Calculated properties

We ran HSE06 on nitrogen vacancy (V_N) in the vicinity of the Si3N4/GaN(1-100) interface (1.3 Å from interface 2 in a-Si3N4, coordinated by 3 Si) (remark: one site in one model; one charge is only metastable; not converged with the cell's size; this method missed its lab check) and found that its energy of the +1/0 transition level relative to the valence-band edge of GaN is 4.08 eV, its CTL (+1/0) depth below the GaN CBM is -0.87 eV, its E_t − E_v (+1/0), a-Si3N4 is 3.09 eV, its E_c − E(+1/0), amorphous Si3N4 is 1.36 eV, its energy of the +1/-1 transition level relative to the valence-band edge of GaN is 3.76 eV and its CTL (+1/-1) depth below the GaN CBM is -0.55 eV. We ran HSE06 on an O interstitial near where HfO2 meets the (0001) face of GaN (4.4 Angstrom into the amorphous HfO2 layer from interface 2, the N-face (000-1) GaN/HfO2 interface, 0 state bonded to 3 Hf + 1 O, -2 state bonded to 4 Hf) (remark: one site in one model; a metastable level; not converged with the cell's size; this method missed its lab check) and found that its energy of the -1/-2 transition level relative to the valence-band edge of GaN is 0.63 eV, its CTL (-1/-2) depth below the GaN CBM is 2.58 eV, its E_t − E_v (-1/-2), a-HfO2 is 1.53 eV and its E_c − E(-1/-2), amorphous HfO2 is 4.02 eV. We ran TASK on Ga vacancy (V_Ga) near the heterojunction of pseudomorphic Al0.25Ga0.75N with GaN(0001) (4.2 Å deep on the Al0.25Ga0.75N side of interface 1 with Ga-polar (0001) GaN, 4 N neighbours) (remark: one site in one model; one charge is only metastable; the defect moves or rebonds away from this site; a broken-symmetry spin state; the same calculation in HSE06 missed its lab check) and found that its energy of the +2/+1 transition level relative to the valence-band edge of GaN is -0.31 eV. We ran HISS on an O vacancy near the interface of SiO2 on the polar faces of GaN (2.5 Å into the amorphous SiO2 from interface 1, the Ga face, (0001), of GaN against SiO2) (remark: one site in one model; a metastable level in HSE06; the same calculation in HSE06 missed its lab check) and found that its energy of the +1/0 transition level relative to the valence-band edge of GaN is 1.30 eV. We ran r²SCAN on a near-interface Ga vacancy, Al2SiO5 on (0001) GaN (6.1 Å into the GaN from interface 1 (Ga-face (0001) GaN against Al2SiO5), site bonded to 4 N) (remark: one site in one model; the defect moves or rebonds away from this site; not converged with the cell's size; the same calculation in HSE06 missed its lab check) and found that its energy of the +3/+2 transition level relative to the valence-band edge of GaN is 0.43 eV. When an N vacancy near the pseudomorphic Al0.5Ga0.5N/GaN(0001) interface (6.1 Å into the GaN from interface 2 (N-face (000-1) GaN against Al0.5Ga0.5N), site bonded to 4 Ga) is calculated with HSE06 (remark: one site in one model; a metastable level; this method missed its lab check), the energy of the +3/+2 transition level relative to the valence-band edge of GaN is 0.52 eV, the CTL (+3/+2) depth below the GaN CBM is 2.69 eV, the energy of the +3/+2 transition level relative to the valence-band edge of Al0.5Ga0.5N is 0.75 eV, the CTL (+3/+2) depth below the Al0.5Ga0.5N CBM is 3.40 eV, the energy of the +2/+1 transition level relative to the valence-band edge of GaN is 0.42 eV and the CTL (+2/+1) depth below the GaN CBM is 2.79 eV. When an O interstitial near where Al2O3 meets the (0001) face of GaN (5.1 Angstrom into the amorphous Al2O3 layer from interface 2, the N-face (000-1) GaN/Al2O3 interface, 0 state bonded to 2 Al + 1 O, -2 state bonded to 3 Al) is calculated with r²SCAN (remark: one site in one model; a metastable level in HSE06; the defect moves or rebonds away from this site; its depth differs with its charge; the same calculation in HSE06 missed its lab check), the energy of the 0/-1 transition level relative to the valence-band edge of GaN is 0.67 eV and the energy of the -1/-2 transition level relative to the valence-band edge of GaN is 0.43 eV.